Simulation summary

With HSE06 on r2SCAN geometries, we obtain for As_Si at a 30° Si-core Shockley partial on the (0001) basal plane of hexagonal SiC (space group P63mc, #186) (4H polytype, Burgers vector 1/3⟨1-100⟩, line along ⟨11-20⟩, glide plane (0001), core structure: glide set, with its core atoms paired along the line, one defect per 12.3 Å of line) (remark: the same calculation in r2SCAN missed its lab check in Si) a dislocation binding energy of the defect with charge +1, positive if attractive of 0.76 eV.